{"compound": "MgGeNb2O8", "space_group": "Cm", "system": "Sn(Nb) center (site 2 of 2), 1 out of 8", "method": "DFT (r2SCAN)", "a [Å]": 12.46, "b [Å]": 3.831, "c lattice constant [Å]": 6.603, "avg. dopant–NN distance (6 neighbors) [Å]": 2.047, "per-atom volume change ΔV/V_0 [%]": 0.566}
{"compound": "TiO2", "space_group": "I4/m", "system": "F(O) center (2-fold site), 1 out of 24", "method": "DFT (r2SCAN)", "a [Å]": 8.670, "c lattice constant [Å]": 3.795, "avg. dopant–NN distance (2 neighbors) [Å]": 1.966, "per-atom volume change ΔV/V_0 [%]": 0.220}
{"compound": "TiMo3C2N2", "space_group": "P3m1", "system": "P(C) center (next to 3 Mo and 3 Ti), 1 out of 8", "method": "DFT (r2SCAN)", "a [Å]": 2.923, "c lattice constant [Å]": 11.35, "avg. dopant–NN distance (6 neighbors) [Å]": 2.345, "per-atom volume change ΔV/V_0 [%]": 3.037}
{"compound": "Zr2C", "space_group": "P-3m1", "method": "DFT (r2SCAN)", "a [Å]": 3.331, "c lattice constant [Å]": 5.451, "calculated density [g/cm³]": 6.165, "⟨d_NN⟩ [Å]": 2.303, "mean bond length at the Zr site for 3-fold coordination [Å]": 2.303}
{"compound": "BaHfAs2O8", "space_group": "P-3", "method": "hybrid DFT (HSE06)", "a [Å]": 5.371, "c lattice constant [Å]": 7.660}
{"compound": "Ge3Si3C4", "space_group": "Imm2", "system": "P(Ge) center (site 1 of 3), 1 out of 15", "method": "DFT (r2SCAN)", "a [Å]": 3.263, "b [Å]": 3.294, "c lattice constant [Å]": 23.72, "avg. dopant–NN distance (4 neighbors) [Å]": 1.843, "per-atom volume change ΔV/V_0 [%]": -0.819}
{"compound": "HfNi2ZnAl4", "space_group": "I4/mmm", "system": "Ta substituting for Hf, 1 in 4", "method": "DFT (r2SCAN)", "a [Å]": 3.959, "c lattice constant [Å]": 14.31, "avg. dopant–NN distance (12 neighbors) [Å]": 2.825, "per-atom volume change ΔV/V_0 [%]": -1.293}
{"compound": "Sn4S3Se3Te2", "space_group": "Pm", "method": "r2SCAN+D3(BJ)", "a [Å]": 6.620, "b [Å]": 3.821, "c lattice constant [Å]": 12.60}
{"compound": "Hf7TiC8", "space_group": "P4/mmm", "method": "DFT (r2SCAN)", "a [Å]": 4.611, "c lattice constant [Å]": 9.206}
{"compound": "Mo2SSeTe2", "system": "free-standing 2D crystal", "method": "DFT (r2SCAN)", "a [Å]": 3.397, "b [Å]": 5.849, "distance between the outermost atomic planes [Å]": 3.801}
{"compound": "YTi2Co2", "space_group": "I4/mmm", "method": "DFT (r2SCAN)", "a [Å]": 4.135, "c lattice constant [Å]": 9.787, "calculated density [g/cm³]": 6.004, "⟨d_NN⟩ [Å]": 2.503, "minimum interatomic distance [Å]": 2.235}
{"compound": "HfSi2", "space_group": "C2/c", "system": "Zn(Si) center (next to 6 Hf and 2 Si), 1 out of 20", "method": "DFT (r2SCAN)", "a [Å]": 3.662, "b [Å]": 14.56, "c lattice constant [Å]": 3.653, "avg. dopant–NN distance (8 neighbors) [Å]": 2.715, "per-atom volume change ΔV/V_0 [%]": 0.273}